First-principles data

According to r2SCAN, Y diffusion via vacancies in ZrB$_{2}$ (P6/mmm, no. 191) (substitutional on the Zr site, paired with a Zr vacancy, chemical potentials limited by the elemental phases or spontaneous vacancy formation, competing compounds neglected) (remark: this method missed its lab check; may not be converged with the cell's size; diffusion in real samples may be far faster) has an activation energy of diffusion with equilibrium vacancies (Zr-rich) of 11.35 eV and an activation energy of diffusion with equilibrium vacancies (B-rich) of 8.15 eV.
According to PBEsol on r²SCAN geometries, Sb migration by the vacancy mechanism in IrSi (Pnma) (on Si's site, paired with a vacancy of Si, axes b < a < c, rich limits set by the pure elements or spontaneous vacancies, ignoring other compounds) (remark: the same calculation in r2SCAN missed its lab check; an upper bound; diffusion in real samples may be far faster) has an activation energy of diffusion with equilibrium vacancies (Ir-rich) of 3.28 eV and an activation energy of diffusion with equilibrium vacancies (Si-rich) of 4.74 eV.
According to optB86b-vdW on r²SCAN geometries, K diffusion via vacancies in Ti (P6$_{3}$/mmc, no. 194) (occupying the Ti lattice site, associated with a missing Ti atom) (remark: the same calculation in r2SCAN missed its lab check on differences between solutes; a structure wasn't relaxed in its final electronic state) has an activation energy of diffusion with equilibrium vacancies of 2.33 eV and an activation energy of diffusion at a fixed vacancy concentration of 0.15 eV.
According to RPBE on r²SCAN geometries, Bi diffusion via vacancies in TaTiN$_{2}$ (I4$_{1}$/amd, no. 141) (ordered alloy, substitutional on the N site, paired with a N vacancy) (remark: the same calculation in r2SCAN missed its lab check; diffusion in real samples may be far faster) has an activation energy of diffusion with equilibrium vacancies (against N2) of 3.18 eV.
At the r2SCAN level, Na diffusion via vacancies in NbN (P$\bar{6}$m2, no. 187) (substitutional on the Nb site, paired with a Nb vacancy, chemical potentials limited by the elemental phases or spontaneous vacancy formation, competing compounds neglected) (remark: this method missed its lab check; a structure wasn't relaxed in its final electronic state; diffusion in real samples may be far faster) shows an activation energy of diffusion with equilibrium vacancies (Nb-rich) of 5.74 eV and an activation energy of diffusion with equilibrium vacancies (N-rich) of 3.08 eV.
At the PBEsol on r²SCAN geometries level, Mg diffusion via vacancies in ZrSi$_{2}$ (Cmcm, no. 63) (substitutional on the Si site, bound to V_Si, lattice parameters c < a < b, chemical-potential bounds set by elemental phases or spontaneous vacancies, no competing compounds) (remark: the same calculation in r2SCAN missed its lab check; diffusion in real samples may be far faster) shows an activation energy of diffusion with equilibrium vacancies (Zr-rich) of 1.24 eV and an activation energy of diffusion with equilibrium vacancies (Si-rich) of 2.38 eV.
At the r2SCAN level, Os diffusion via vacancies in VN (P$\bar{6}$m2, no. 187) (substitutional on the N site, paired with a N vacancy, chemical potentials limited by the elemental phases or spontaneous vacancy formation, competing compounds neglected) (remark: this method missed its lab check; diffusion in real samples may be far faster) shows an activation energy of diffusion with equilibrium vacancies (V-rich) of 3.12 eV and an activation energy of diffusion with equilibrium vacancies (N-rich) of 5.83 eV.
According to RPBE on r²SCAN geometries, Os diffusion via vacancies in Ti$_{3}$SiC$_{2}$ (P6$_{3}$/mmc, no. 194) (occupying the Si lattice site, associated with a missing Si atom) (remark: the same calculation in r2SCAN missed its lab check; diffusion in real samples may be far faster) has an activation energy of diffusion with equilibrium vacancies (against bulk Si) of 2.68 eV.
At the RPBE on r²SCAN geometries level, Sc migration by the vacancy mechanism in TaN (P-62m) (on Ta's site, paired with a vacancy of Ta, rich limits set by the pure elements or spontaneous vacancies, ignoring other compounds) (remark: the same calculation in r2SCAN missed its lab check; may not be converged with the cell's size; diffusion in real samples may be far faster) shows an activation energy of diffusion with equilibrium vacancies (Ta-rich) of 6.14 eV and an activation energy of diffusion with equilibrium vacancies (N-rich) of 4.18 eV.
According to r2SCAN, Zn diffusion via vacancies in Nb$_{4}$N$_{3}$ (I4/mmm, no. 139) (substitutional on the Nb site, paired with a Nb vacancy, chemical potentials limited by the elemental phases or spontaneous vacancy formation, competing compounds neglected) (remark: this method missed its lab check; diffusion in real samples may be far faster) has an activation energy of diffusion with equilibrium vacancies (Nb-rich) of 5.04 eV and an activation energy of diffusion with equilibrium vacancies (N-rich) of 3.41 eV.
According to optB86b-vdW on r²SCAN geometries, Rh migration by the vacancy mechanism in Ru2Al3 (I4/mmm) (starting from Rh on Al's site and a vacancy of Al, whose lowest pair has Rh moved to Ru's site, rich limits set by the pure elements or spontaneous vacancies, ignoring other compounds) (remark: the same calculation in r2SCAN missed its lab check; an upper bound; diffusion in real samples may be far faster) has an activation energy of diffusion with equilibrium vacancies (Ru-rich) of 2.52 eV and an activation energy of diffusion with equilibrium vacancies (Al-rich) of 3.63 eV.
According to r2SCAN, Ti diffusion via vacancies in WC (P$\bar{6}$m2, no. 187) (substitutional on the W site, paired with a W vacancy, chemical potentials limited by the elemental phases or spontaneous vacancy formation, competing compounds neglected) (remark: this method missed its lab check; may not be converged with the cell's size; diffusion in real samples may be far faster) has an activation energy of diffusion with equilibrium vacancies (W-rich) of 9.96 eV and an activation energy of diffusion with equilibrium vacancies (C-rich) of 9.50 eV.
According to RPBE on r²SCAN geometries, Hf diffusion via vacancies in Al$_{3}$Nb (I4/mmm, no. 139) (substitutional on the Al site, paired with an Al vacancy, chemical potentials limited by the elemental phases or spontaneous vacancy formation, competing compounds neglected) (remark: the same calculation in r2SCAN missed its lab check; an upper bound; diffusion in real samples may be far faster) has an activation energy of diffusion with equilibrium vacancies (Nb-rich) of 2.51 eV and an activation energy of diffusion with equilibrium vacancies (Al-rich) of 3.07 eV.
At the RPBE on r²SCAN geometries level, Mn migration by the vacancy mechanism in RhSi (Pnma) (on Rh's site, paired with a vacancy of Rh, axes b < a < c, rich limits set by the pure elements or spontaneous vacancies, ignoring other compounds) (remark: the same calculation in r2SCAN missed its lab check; an upper bound; diffusion in real samples may be far faster) shows an activation energy of diffusion with equilibrium vacancies (Rh-rich) of 5.17 eV and an activation energy of diffusion with equilibrium vacancies (Si-rich) of 3.59 eV.
At the PBEsol on r²SCAN geometries level, Cd migration by the vacancy mechanism in RhAl (Pm-3m) (on Rh's site, paired with a vacancy of Rh, rich limits set by the pure elements or spontaneous vacancies, ignoring other compounds) (remark: the same calculation in r2SCAN missed its lab check; may not be converged with the cell's size; an upper bound; diffusion in real samples may be far faster) shows an activation energy of diffusion with equilibrium vacancies (Rh-rich) of 5.20 eV and an activation energy of diffusion with equilibrium vacancies (Al-rich) of 3.26 eV.
At the optB86b-vdW on r²SCAN geometries level, Ca migration by the vacancy mechanism in MoN (Pnma) (on Mo's site, paired with a vacancy of Mo, axes b < c < a, rich limits set by the pure elements or spontaneous vacancies, ignoring other compounds) (remark: the same calculation in r2SCAN missed its lab check; the perfect host can distort, which makes this less sure; a structure wasn't relaxed in its final electronic state; diffusion in real samples may be far faster) shows an activation energy of diffusion with equilibrium vacancies (Mo-rich) of 3.74 eV and an activation energy of diffusion with equilibrium vacancies (N-rich) of 2.67 eV.